Simulation summary

compound  method  remark  E<sub>f</sub> (vs. Mo(s), CH<sub>4</sub>(g), NH<sub>3</sub>(g), H<sub>2</sub>(g)) [eV]
Mo(CH<sub>3</sub>NCH<sub>2</sub>)* on tetragonal MoSi<sub>2</sub>(110) (Mo/Si termination)  r2SCAN+rVV10//rev-vdW-DF2  the same calculation in rev-vdW-DF2 missed its lab check  3.22